| Formula | Symmetry | Method | Result |
|---|---|---|---|
| beta-K2CO3 | C2/c, No. 15 | GW (G0W0 from r2SCAN) | calculated direct gap E_g^dir 7.46 eV; VBM quasiparticle weight Z 0.80; Z_CBM 0.88 |
| Li4Cu3AcF12 | Im-3, No. 204 | r2SCAN+U | formation energy -2.86 eV atom⁻¹ |
| BaNi2(AsO4)2 | R-3, No. 148 | r2SCAN+U | spacing between the uppermost valence band and the next one of like spin 0.04 eV |
| Rb2ErTmSe4 | P2/m, No. 10 | r2SCAN+rVV10 | m_e* along b 0.45 mₑ; electron effective mass along a direction 2° from [100] 0.46 mₑ; electron effective mass at 2° from the normal to the ab plane 0.66 mₑ |
| LaSc3Al4 | Pmma, No. 51 | DFT-r2SCAN | minimum Al–Al interatomic distance 2.87 Å; d_NN(Sc–Al) 2.95 Å; d_NN(La–Al) 3.19 Å |
| C6H4Cl2N2NiO | P2/c | r2SCAN+rVV10 | net spin moment 0.00 μ_B/atom |
| Cu3Ti2Nb2O12 | C2/m, No. 12 | r2SCAN shifted to the HSE06 gap | 589 nm index of refraction with vibration direction nearly normal to (001) 2.48; refractive index at 589 nm for light polarized along b 2.50; index of refraction at 589 nm along a principal axis tilted 3° from a 2.50 |
| Sr6IrIn2 | P21/c | DFT-r2SCAN | Fermi-level density of states g(E_F) in the presence of SOC 0.58 per eV per atom |